oxidation of the Ge–H bond in the germanium cluster model GeH(GeH3)2-H by HO2⁻ in water, oxidation by a one-step mechanism, 1 mol dm⁻³ etchant, 4 explicit water molecules added
functional: ωB97M-V/SMD//B3LYP-D4
remark: this method missed its lab check
G(reactant complex) − G(separated reactants) at 25 °C: 16.3 kJ/mol
Gibbs free energy change from the separated reactants to the product complex at 25 °C: -332.2 kJ/mol

aqueous-phase H2O2 oxidation of the Si(SiH3)(OH)F-SiH3 cluster model of Si at its Si-Si bond, extra explicit H2O: 3, etchant: 1 mol/L, reaction type: multistep oxidation
functional: DLPNO-CCSD(T)/CBS//B3LYP-D4 plus ωB97M-V/SMD solvation
remark: this method missed its lab check
G(reactant complex) − G(separated reactants) at 25 °C: 25.2 kJ/mol
Gibbs free energy of the intermediate (adduct) relative to the separated reactants at 25 °C: 66.2 kJ/mol
ΔG‡ of TS2 for Si–O formation with Si–Si cleavage, O–O cleavage and H transfer at 25 °C, measured from the separated reactants: 90.9 kJ/mol
Gibbs free energy change from the separated reactants to the product complex at 25 °C: -535.3 kJ/mol

Si-N cleavage reaction in the SiN_x wet etch by aqueous HF (model cluster SiF3-N(SiH3)2), 3 additional explicit water molecules, 1 M etchant, associative mechanism
functional: r2SCAN-D4/SMD//B3LYP-D4
remark: this method missed its lab check
G(reactant complex) − G(separated reactants) at 25 °C: 30.2 kJ/mol
G_rel of the 1st TS (Si–F formation with 2-fold H transfer, 25 °C, separated reactants as reference): 30.6 kJ/mol
relative Gibbs energy of intermediate 1 (adduct, 25 °C, separated reactants = 0): -4.1 kJ/mol
Gibbs free energy change from the isolated reactants to the second transition state (hydrogen transfer) at 25 °C: 14.9 kJ/mol
relative Gibbs energy of the adduct INT2 (25 °C, separated reactants as zero): 0.5 kJ/mol
TS3 free energy referenced to the free reactants (Si-O bond making, 25 °C): 15.5 kJ/mol

the aqueous cleavage of the Si-N bond of Si(NHSiH3)2F-NHSiH3 (a cluster model of silicon nitride) by HF with H3O⁺, 3 further explicit waters, etchant at 1 mol/L, its parts already together, associative path
functional: ωB97M-V/SMD//B3LYP-D4
remark: this method missed its lab check
G(reactant complex) − G(separated reactants) at 25 °C: 20.8 kJ/mol
ΔG‡(TS1) vs. separated reactants (Si–F formation, 25 °C): 30.4 kJ/mol
relative Gibbs energy of intermediate 1 (adduct, 25 °C, separated reactants = 0): -11.8 kJ/mol
relative Gibbs energy of the adduct INT2 (25 °C, separated reactants as zero): -13.2 kJ/mol
Gibbs free energy change from the isolated reactants to the second transition state (hydrogen transfer) at 25 °C: -11.5 kJ/mol
free energy of adduct intermediate IM3 with respect to the isolated reactants at 25 °C: -26.2 kJ/mol

Si-H bond oxidation by H2SO5 in aqueous solution (Si cluster model Si(SiH3)3-H), concerted oxidation pathway, 3 extra explicit waters, 1 mol L⁻¹ pre-associated etchant
functional: ωB97M-V/C-PCM//B3LYP-D4
remark: this method missed its lab check
G(reactant complex) − G(separated reactants) at 25 °C: 40.7 kJ/mol
Gibbs free energy change from the separated reactants to the product complex at 25 °C: -391.6 kJ/mol

cleavage by HF2⁻ in water of the Si–N bond of a corner SiF-NH unit in the silicon nitride cage cluster Si4(NH)6 with its remaining corners capped by H, 3 additional explicit water molecules, 1 M etchant, associative mechanism
functional: ωB97M-V/C-PCM//B3LYP-D4
remark: this method missed its lab check
G(reactant complex) − G(separated reactants) at 25 °C: 36.2 kJ/mol
ΔG at 25 °C from the separated reactants to the first transition state (Si–F bond formation with hydrogen transfer): 50.2 kJ/mol
relative Gibbs energy of intermediate 1 (adduct, 25 °C, separated reactants = 0): -12.7 kJ/mol
relative Gibbs energy of the adduct INT2 (25 °C, separated reactants as zero): -18.4 kJ/mol
ΔG_TS2 relative to the free reactants (Si-N breaking, T = 25 °C): -16.7 kJ/mol
Gibbs free energy change from the separated reactants to the product complex at 25 °C: -91.4 kJ/mol

aqueous cleavage of the Ge-N bond of Ge(OH)3-NHGeH3 (a cluster model of germanium oxynitride) by HF, 3 additional explicit water molecules, 1 M etchant, associative mechanism
functional: LC-ωPBE-D3(BJ)/SMD//B3LYP-D4
remark: this method missed its lab check
G(reactant complex) − G(separated reactants) at 25 °C: 4.8 kJ/mol
ΔG‡(TS1) vs. separated reactants (Ge–F formation, 25 °C): 15.3 kJ/mol
Gibbs free energy of the intermediate (adduct) relative to the separated reactants at 25 °C: -28.8 kJ/mol
ΔG_TS2 relative to the free reactants (Ge-N breaking, T = 25 °C): 13.5 kJ/mol
Gibbs free energy change from the separated reactants to the product complex at 25 °C: -35.5 kJ/mol

Al-O hydrolysis step in acidic wet etching of Al2O3 (modeled by the Al(OH)2(H2O)-OAl(OH)2(H2O) cluster) with aqueous H3O⁺, reactants plus 3 explicit H2O, etchant conc. 1 M, hydrolysis route
functional: ωB97M-V/C-PCM//B3LYP-D4
remark: this method missed its lab check; includes the metal's uptake of water; the metal may hold too few waters; forms with a further bridge, which can be much lower, were left out
G(reactant complex) − G(separated reactants) at 25 °C: -64.6 kJ/mol
Gibbs energy of the activated complex for aluminum–oxygen bond rupture minus that of the isolated reactants at 25 °C: 5.6 kJ/mol
Gibbs free energy change from the separated reactants to the product complex at 25 °C: -1.6 kJ/mol

the aqueous cleavage of the Si-N bond of SiF3-NHSiH3 (a cluster model of silicon nitride) by OH⁻, 3 further explicit waters, etchant at 1 mol/L, associative path
functional: PBE0-D3(BJ)/SMD//B3LYP-D4
remark: this method missed its lab check
G(reactant complex) − G(separated reactants) at 25 °C: 5.6 kJ/mol
ΔG at 25 °C from the separated reactants to the first transition state (Si–O bond formation with hydrogen transfer): 36.1 kJ/mol
relative Gibbs energy of intermediate 1 (adduct, 25 °C, separated reactants = 0): -68.1 kJ/mol
Gibbs free energy change from the isolated reactants to the second transition state (hydrogen transfer) at 25 °C: -13.6 kJ/mol
relative Gibbs energy of the adduct INT2 (25 °C, separated reactants as zero): -18.0 kJ/mol
free energy of adduct intermediate IM3 with respect to the isolated reactants at 25 °C: -36.0 kJ/mol

HF-mediated Si–O bond scission in aqueous Si(OH)3-OSn(OH)3 (a molecular model of tin silicate), 3 additional explicit water molecules, 1 M etchant, associative mechanism
functional: LC-ωPBE-D3(BJ)/SMD//B3LYP-D4
remark: this method missed its lab check; includes the metal's uptake of water; the metal may hold too few waters; forms with a further bridge, which can be much lower, were left out
G(reactant complex) − G(separated reactants) at 25 °C: -40.7 kJ/mol
ΔG‡(TS1) vs. separated reactants (Si–F formation, 25 °C): 23.1 kJ/mol
Gibbs free energy of the intermediate (adduct) relative to the separated reactants at 25 °C: -31.8 kJ/mol
ΔG_TS2 relative to the free reactants (Si-O breaking, T = 25 °C): -11.1 kJ/mol
Gibbs free energy change from the separated reactants to the product complex at 25 °C: -27.4 kJ/mol

the aqueous cleavage of the Si-Si bond of Si(OH)2-Si on an edge of a ten-atom cage cut from silicon and capped with H, as on a (100) face (a cluster model of silicon) by F⁻, 3 further explicit waters, etchant at 1 mol/L, associative path
functional: PBE0-D3(BJ)/SMD//B3LYP-D4
remark: this method missed its lab check
G(reactant complex) − G(separated reactants) at 25 °C: 7.5 kJ/mol
ΔG‡(TS1) vs. separated reactants (Si–F formation, 25 °C): 41.2 kJ/mol
relative Gibbs energy of intermediate 1 (adduct, 25 °C, separated reactants = 0): 30.2 kJ/mol
Gibbs free energy ΔG at 25 °C of the second transition state, in which the Si–Si bond breaks, referenced to infinitely separated reactants: 33.1 kJ/mol
Gibbs free energy of the second intermediate (bond cleaved, new group on the central atom) relative to the separated reactants at 25 °C: 11.2 kJ/mol
Gibbs energy ΔG of transition state 3 (hydrogen transfer step) with respect to infinitely separated reactants at 25 °C: 21.9 kJ/mol

aqueous SiCl2(OH)-Cl + H2O reaction (Si-Cl cleavage), pure water, 3 explicit water molecules added, via the associative pathway
functional: DLPNO-CCSD(T)/CBS//B3LYP-D4 plus ωB97M-V/SMD solvation
remark: this method missed its lab check
G(reactant complex) − G(separated reactants) at 25 °C: 11.2 kJ/mol
ΔG‡(TS1) vs. separated reactants (Si–O formation, 25 °C): 39.2 kJ/mol
relative Gibbs energy of intermediate 1 (adduct, 25 °C, separated reactants = 0): 23.8 kJ/mol
relative Gibbs energy of the adduct INT2 (25 °C, separated reactants as zero): 13.9 kJ/mol
ΔG‡ for Si-Cl bond cleavage via TS3 measured from the separated reactants at 25 °C: 15.6 kJ/mol
Gibbs free energy change from the separated reactants to the product complex at 25 °C: -24.5 kJ/mol

aqueous-phase oxidation of the germanium–silicon bond in Ge(SiH3)(OH)2-SiH3 (a model cluster for SiGe) using H2O2 as the oxidant along with HF, 3 additional explicit water molecules, 1 M preassociated etchant, stepwise oxidation
functional: ωB97M-V/C-PCM//B3LYP-D4
remark: this method missed its lab check
G(reactant complex) − G(separated reactants) at 25 °C: 21.8 kJ/mol
G_rel of the 1st TS (Ge–F formation with 2-fold H transfer, 25 °C, separated reactants as reference): 45.4 kJ/mol
relative Gibbs energy of intermediate 1 (adduct, 25 °C, separated reactants = 0): 39.9 kJ/mol
Gibbs energy of the second transition state relative to the separated reactants (Si-F forms and Ge-F breaks, 25 °C): 62.1 kJ/mol
Gibbs energy of the second intermediate relative to the separated reactants (with the bond whole, 25 °C): 50.6 kJ/mol
ΔG‡ for Ge-Si cleavage with H transfer via TS3 measured from the separated reactants at 25 °C: 62.5 kJ/mol

aqueous cleavage of the Si-O bond of Si(OSiH3)2F-OSiH3 (a cluster model of SiO2) by water (helped by NH4⁺), 3 additional explicit water molecules, 1 M etchant, associative mechanism
functional: r2SCAN-D4/SMD//B3LYP-D4
remark: this method missed its lab check
G(reactant complex) − G(separated reactants) at 25 °C: 34.5 kJ/mol
ΔG‡(TS1) vs. separated reactants (Si–O formation, 25 °C): 56.4 kJ/mol
relative Gibbs energy of intermediate 1 (adduct, 25 °C, separated reactants = 0): 43.4 kJ/mol
relative Gibbs energy of the adduct INT2 (25 °C, separated reactants as zero): 56.7 kJ/mol
free energy of adduct intermediate IM3 with respect to the isolated reactants at 25 °C: 60.3 kJ/mol
Gibbs free energy change from the separated reactants to the product complex at 25 °C: 30.4 kJ/mol

F⁻-induced Si–N bond scission in SiF3-NH2 (a cluster representing silicon nitride) in water, 3 additional explicit water molecules, 1 M etchant, associative mechanism
functional: PBE0-D3(BJ)/SMD//B3LYP-D4
remark: this method missed its lab check
G(reactant complex) − G(separated reactants) at 25 °C: 37.6 kJ/mol
relative Gibbs energy of intermediate 1 (adduct, 25 °C, separated reactants = 0): -24.4 kJ/mol
Gibbs free energy change ΔG on going from the separated reactants to the second TS (Si–O bond formation) at 25 °C: 19.3 kJ/mol
relative Gibbs energy of the adduct INT2 (25 °C, separated reactants as zero): 15.8 kJ/mol
free energy of adduct intermediate IM3 with respect to the isolated reactants at 25 °C: -64.7 kJ/mol
free energy of the Si–N bond-breaking transition state TS4 relative to the isolated reactants at 25 °C: -25.8 kJ/mol

the aqueous cleavage of the Si-Si bond of SiH(OH)-SiH2 in the ring SiH(OH)(SiH2)4 (a cluster model of amorphous silicon) by HF, 3 further explicit waters, etchant at 1 mol/L, associative path
functional: r2SCAN-D4/SMD//B3LYP-D4
remark: this method missed its lab check
G(reactant complex) − G(separated reactants) at 25 °C: 15.9 kJ/mol
G_rel of the 1st TS (Si–F formation with 2-fold H transfer, 25 °C, separated reactants as reference): 47.1 kJ/mol
relative Gibbs energy of intermediate 1 (adduct, 25 °C, separated reactants = 0): 43.8 kJ/mol
Gibbs free energy ΔG at 25 °C of the second transition state, in which the Si–Si bond breaks, referenced to infinitely separated reactants: 69.9 kJ/mol
Gibbs free energy of the second intermediate (bond cleaved, new group on the central atom) relative to the separated reactants at 25 °C: 46.8 kJ/mol
Gibbs free energy change from the separated reactants to the product complex at 25 °C: -89.7 kJ/mol

the aqueous oxidation of the Si-H bond of Si(GeH3)3-H (a cluster model of SiGe) by H2O2, 3 further explicit waters, etchant at 1 mol/L, multistep oxidation
functional: LC-ωPBE-D3(BJ)/SMD//B3LYP-D4
remark: this method missed its lab check
G(reactant complex) − G(separated reactants) at 25 °C: 25.2 kJ/mol
Gibbs free energy of the intermediate (adduct) relative to the separated reactants at 25 °C: 112.5 kJ/mol
ΔG(TS2) vs. separated reactants (H–O forming, Si–H and O–O breaking, 25 °C): 167.3 kJ/mol
Gibbs free energy change from the separated reactants to the product complex at 25 °C: -386.1 kJ/mol

aqueous cleavage of the Ge-F bond of Ge(OH)3-F by H2O2 (keeping its O-O bond), 3 additional explicit water molecules, 1 M etchant, associative mechanism
functional: r2SCAN-D4/SMD//B3LYP-D4
remark: this method missed its lab check
G(reactant complex) − G(separated reactants) at 25 °C: 10.1 kJ/mol
ΔG‡(TS1) vs. separated reactants (Ge–O formation, 25 °C): 25.1 kJ/mol
relative Gibbs energy of intermediate 1 (adduct, 25 °C, separated reactants = 0): 11.9 kJ/mol
relative Gibbs energy of the adduct INT2 (25 °C, separated reactants as zero): 9.9 kJ/mol
ΔG‡(TS3) relative to separated reactants (Ge–F scission + 2 H transfers, 25 °C): 37.9 kJ/mol
Gibbs free energy change from the separated reactants to the product complex at 25 °C: 23.7 kJ/mol

aqueous H3PO4 etch reaction that breaks the In-O bond of [In(OH)3-OSi(OH)3]⁻ (In-silicate model cluster), 3 extra explicit H2O, [etchant] = 1 M, incoming ligand coordinates to the metal first
functional: LC-ωPBE-D3(BJ)/SMD//B3LYP-D4
remark: this method missed its lab check; includes the metal's uptake of water; the metal may hold too few waters; forms with a further bridge, which can be much lower, were left out
G(reactant complex) − G(separated reactants) at 25 °C: -53.2 kJ/mol
G_rel of the 1st intermediate (intact bond, new metal-bound group other than H2O, T = 25 °C, referenced to separated reactants): -65.1 kJ/mol
Gibbs free energy change from the isolated reactants to the second transition state (hydrogen transfer) at 25 °C: -51.5 kJ/mol
G(INT2) − G(separated reactants) at 25 °C (bond intact, new non-aqua ligand on the metal): -54.0 kJ/mol
ΔG‡ for In-O bond cleavage via TS3 measured from the separated reactants at 25 °C: -31.3 kJ/mol
Gibbs free energy change from the separated reactants to the product complex at 25 °C: -42.4 kJ/mol

the aqueous cleavage of the Si-O bond of Si(OSiH3)3-OSiH3 (a cluster model of SiO2) by OH⁻, 3 further explicit waters, etchant at 1 mol/L, associative path
functional: PBE0-D3(BJ)/SMD//B3LYP-D4
remark: this method missed its lab check
G(reactant complex) − G(separated reactants) at 25 °C: 43.6 kJ/mol
ΔG‡(TS1) vs. separated reactants (Si–O formation, 25 °C): 63.3 kJ/mol
Gibbs free energy of the intermediate (adduct) relative to the separated reactants at 25 °C: 13.2 kJ/mol
ΔG_TS2 relative to the free reactants (Si-O breaking, T = 25 °C): 36.2 kJ/mol
Gibbs free energy change from the separated reactants to the product complex at 25 °C: -9.8 kJ/mol

Si-N hydrolysis step in acidic wet etching of SiCN (modeled by the Si(CH3)3-NHSiH3 cluster) with aqueous H3O⁺, 3 additional explicit water molecules, 1 M etchant, associative mechanism
functional: r2SCAN-D4/SMD//B3LYP-D4
remark: this method missed its lab check
G(reactant complex) − G(separated reactants) at 25 °C: 8.0 kJ/mol
ΔG‡(TS1) vs. separated reactants (Si–O formation, 25 °C): 40.4 kJ/mol
Gibbs free energy of the intermediate (adduct) relative to the separated reactants at 25 °C: 34.0 kJ/mol
Gibbs free energy change from the separated reactants to the product complex at 25 °C: -31.5 kJ/mol

the aqueous cleavage of the Nb-N bond of NbO(OH)2-NHNbO(OH)2 (a cluster model of the oxidised surface of a nitride of Nb) by H3PO4, 3 further explicit waters, etchant at 1 mol/L, a path on which the metal first binds the new group
functional: r2SCAN-D4/SMD//B3LYP-D4
remark: this method missed its lab check; includes the metal's uptake of water; the metal may hold too few waters; forms with a further bridge, which can be much lower, were left out
G(reactant complex) − G(separated reactants) at 25 °C: -43.0 kJ/mol
ΔG‡(TS1) vs. separated reactants (Nb–O formation, 25 °C): -26.1 kJ/mol
G_rel of the 1st intermediate (intact bond, new metal-bound group other than H2O, T = 25 °C, referenced to separated reactants): -40.9 kJ/mol
Gibbs free energy change from the isolated reactants to the second transition state (hydrogen transfer) at 25 °C: -43.6 kJ/mol
G(INT2) − G(separated reactants) at 25 °C (bond intact, new non-aqua ligand on the metal): -90.7 kJ/mol
TS3 free energy referenced to the free reactants (Nb-O bond making, 25 °C): -68.1 kJ/mol

aqueous-phase H2O2 oxidation of the Si(SiH3)2(OH)-SiH3 cluster model of Si at its Si-Si bond, 1 further explicit water, etchant at 1 mol/L, multistep oxidation
functional: DLPNO-CCSD(T)/CBS//B3LYP-D4 plus ωB97M-V/SMD solvation
remark: this method missed its lab check
G(reactant complex) − G(separated reactants) at 25 °C: 28.3 kJ/mol
G_rel of the 1st TS (Si–O formation with 2-fold H transfer, 25 °C, separated reactants as reference): 127.2 kJ/mol
Gibbs free energy of the intermediate (adduct) relative to the separated reactants at 25 °C: 108.4 kJ/mol
ΔG(isolated reactants → TS2) at 25 °C (Si-O formation, Si-Si and O-O cleavage and 2 H transfers in TS2): 126.9 kJ/mol
Gibbs free energy change from the separated reactants to the product complex at 25 °C: -505.7 kJ/mol

Si-H scission by HF (aq., Si(GeH3)2(OH)-H cluster for SiGe), 3 additional explicit water molecules, 1 M etchant, associative mechanism
functional: ωB97M-V/C-PCM//B3LYP-D4
remark: this method missed its lab check
G(reactant complex) − G(separated reactants) at 25 °C: 25.8 kJ/mol
G_rel of the 1st TS (Si–F formation with 2-fold H transfer, 25 °C, separated reactants as reference): 61.6 kJ/mol
Gibbs free energy of the intermediate (adduct) relative to the separated reactants at 25 °C: 67.1 kJ/mol
free energy of the second transition state (Si–H bond breaking and hydrogen transfer) with respect to the isolated reactants at 25 °C: 74.6 kJ/mol
Gibbs free energy change from the separated reactants to the product complex at 25 °C: -69.7 kJ/mol